## InGa2AlO6 (R3), +1% biaxial strain in the (0001) plane, other dimensions held
GGA-PBE results
mean nearest-neighbor separation: 1.971 Å
smallest first-neighbour distance of aluminum: 1.950 Å
maximum first-shell bond length around aluminum: 1.972 Å

## InAgB2C2 (P-3m1, #164), at the lattice parameters of LiAgB2C2
GGA-PBEsol results
mean nearest-neighbor separation: 1.906 Å
⟨d⟩ from the In site to its 12 NNs: 2.619 Å

## dihafnium nitride (Hf2N) (P4_2/mnm, #136), uniaxial ε_[001] = +3%, ε_⊥ = 0
GGA-PBE results
mean nearest-neighbor separation: 2.230 Å
smallest first-neighbour distance of nitrogen: 2.230 Å
maximum first-shell bond length around nitrogen: 2.282 Å

## orthorhombic tungsten diphosphide, applied [100]–[010] shear of +3.38%
GGA-PBEsol results
mean nearest-neighbor separation: 2.257 Å
smallest first-neighbour distance of phosphorus: 2.160 Å
maximum first-shell bond length around phosphorus: 2.160 Å